First-principles data

| formula | space group | system | theory | remark | calculated energy gap [eV] | experiment |
|---|---|---|---|---|---|---|
| tetragonal CsRb$_3$Mg$_4$P$_4$ | I4mm | - | HSE06 | - | 2.2 | - |
| (001) tetragonal ZnTa$_2$O$_6$ surface | P4$_2$/mnm | 13.7 Å thin film | OFR2 | - | 2.6 | bulk ZnTa2O6 (Pbcn): band gap = 4.36 eV |
| orthorhombic RuCoNi$_2$Al$_4$ | Pmm2 | - | MS-B86bl | - | 0.0 | - |
| (100) triclinic CuNb$_2$O$_6$ surface | P-1 | 7.3 Å thin film | GW (G0W0 from r2SCAN) | not the ground state | 3.7 | CuNb2O6 (phase not stated): band gap = 1.9 eV (powder, p-type, solution combustion synthesis, calcined at 600 C) |
| Cd3SSeTe | Cc | (010) face, 7.5 Å slab | r2SCAN+D4 | - | 1.8 | - |
| (100) tetragonal TiVW surface | P4/nmm | 7.7 Å thin film | r2SCAN+SOC | - | 0.0 | - |
| YbAu2Si2 | I4/mmm | (100) surface, 10.6 Å film | PBEsol | - | 0.0 | - |
| (11-20) rhombohedral Sc$_2$SnN surface | R-3m | 8.2 Å thin film | r²SCAN | - | 0.0 | - |
| monoclinic BaCoS$_2$O$_8$ | C2/m | - | PBEsol+DMFT | - | 5.6 | - |
| (110) tetragonal ordered Zr$_{0.8}$Ti$_{0.2}$Zn surface | P4/mmm | 6.9 Å thin film | HSE06 | - | 0.0 | - |
| monoclinic HfZrTaTe$_6$ | Cm | - | optB88-vdW | - | 0.0 | - |
| orthorhombic SrZnOTe | Cmc2$_1$ | - | PBEsol | - | 1.8 | - |